- SnSi3O8 in C2: DFT (PBEsol) average nearest-neighbor distance at the 4-coordinate Sn site 1.944 Å